First-principles data

TM predicts that the (100) face of LiAgMoO4 in I-4 (film thickness 12.6 Å) (remark: doubtful: it includes the strain energy of another functional's geometry) has a surface energy of 0.3 J/m².
GGA-PBEsol predicts that AuSb in Pnma has an energy of formation of -0.1 eV per atom.
r²SCAN gives the (010) face of ZrGeO4 (zirconium orthogermanate) in P21/c (film thickness 4.7 Å) an ionization potential of 7.8 eV.
HSE12s predicts that Ru4BeSn7 in Cm (two solute atoms near each other) (remark: doubtful: it includes the strain energy of another functional's geometry) has an interaction energy of the pair (negative for attraction) of -0.372 eV.
HSE06 predicts that an In atom occupying a Pt lattice site (InPt) in Pt2Al3 in P-3m1 (5.56% In doping) has a density of states within about 0.4 eV of the Fermi level of 0.127 states/eV per atom.
GGA-PBEsol gives the (11-20) surface of HgZn2S2Se in P3m1 (9.9 Å film) an ionization potential of 5.7 eV.
r²SCAN predicts that a Se atom occupying an O lattice site (Se_O) (site 1 of 3) in Mg3V2O8 (magnesium orthovanadate) in Cmce (on 1 of 16 sublattice sites) has a lattice constant a of 6.153 Å, a lattice constant b of 11.72 Å, a lattice constant c of 8.630 Å, a mean distance from the doped site to its nearest neighbour of 2.220 Å and a change in volume per atom of 8.827 %.
WC gives Cl substituting for S in FeRh2S4 in I41/amd (1 in 16) (remark: doubtful: the run may have ended in a false, metastable or unconverged electronic or spin state) a spin polarisation near the Fermi level of -7.00 % and a net spin moment of the cell of 2.413 μB.
HSE06 gives Pd8TaIn7 in Fd-3m (large pair separation) (remark: doubtful: it includes the strain energy of another functional's geometry) an interaction energy of the pair (negative for attraction) of 0.505 eV.
r²SCAN gives a (001) film of Co5Ni2 (about 11 Å thick ({210} on the underlying cubic axes), with Ru for the outermost Co) a net moment of 1.6 μB per atom.
r²SCAN predicts that a Ti atom occupying a Zr lattice site (TiZr) in K2NiF4-type Ba2ZrO4 (on 1 of 5 sublattice sites) has a substitution energy of 0.8 eV.
EAM (force field) predicts that the (10-10) face of Fe2Co2PtNi in P-3m1 (film thickness 7.0 Å) (remark: doubtful: the cells may differ in a second way, such as a distortion that only some of them made, so their differences needn't come from the stated change) has a surface energy of 2.3 J/m².